Simulation summary

Formula & Space group & Case & Theory & Remark & Result \\
\hline
In2Te(0 0 1) & C2/m & 6.2 Å film & r2SCAN meta-GGA & doubtful & density of electronic states g(E) within roughly 0.2 eV on either side of the Fermi level 0.368 states/eV per atom \\
Y2Fe3RuAs2P2 & C2 & - & mBEEF & doubtful: it includes the strain energy of another functional's geometry & mixing energy relative to YRu2AsP and YFe2AsP in the I4mm structure 14.09 meV/atom \\
Ti2PdAl8 & P4/mmm & - & optB86b-vdW & - & density of electronic states g(E) within roughly 0.4 eV on either side of the Fermi level 0.494 states/eV per atom \\
Nb4AuSiC2(11-20) & P-6m2 & 7.9 Å film & HSE06 hybrid DFT & - & workfunction 3.95 eV \\